Calculated properties

compound & case & method & remark & Bader atomic charge q(C) in the core-hole final state, hole charge counted [e] & ΔN_Bader of the adsorbate (core-hole state minus ground state, overestimates charge transfer) \\
\hline
clean monoclinic ZrO2(-111) slab & C atom (in C5HF6O2; bonded to O and 2 C; one of 2 alike) of reacted hexafluoroacetylacetone (enol) (split into C5HF6O2 (on Zr) and H (on O)), coverage 0.75 per nm² & r²SCAN on r²SCAN+rVV10 geometries & other products may be lower; less sure, as electrons probably drifted into a level that the hole pulls down & -0.23 & 0.27 \\